Formula  Space group  Theory  Remark  Net magnetic moment [μB/atom]  lab value
Ti4MnAl3  P4/mmm  r2SCAN meta-GGA  -  0.02  -
Ge2TcO6  Pbcn  r2SCAN meta-GGA  -  0.00  -
Mn6CN2  I41/amd  r2SCAN+rVV10  -  0.00  -
Fe10SmSi2  Immm  r2SCAN meta-GGA  4f moments left out  1.87  Fe10SmSi2 (ThMn12 type, I4/mmm): saturation moment per atom 1.18 μB (293 K)
ZnLa2S4  P21/m  r2SCAN+rVV10  -  0.00  -
Ga2SiTe5  P42/m  r2SCAN+rVV10  -  0.00  -
Ru2CaO5  C2/c  r2SCAN meta-GGA  -  0.00  -
SnTa  P-3m1  r2SCAN meta-GGA  -  0.00  -